DFT results

1. manganese iron antimonide Mn4Fe2Sb3 (P-4m2), iron-57 Mössbauer spectra: DFT (r2SCAN) site-averaged ⁵⁷Fe isomer shift δ_IS referenced to bcc iron 0.57 mm/s
2. iron rhodium nitride Fe6Rh3N (R-3m), iron-57 Mössbauer spectra: DFT (r2SCAN) site-averaged ⁵⁷Fe isomer shift δ_IS referenced to bcc iron 0.20 mm/s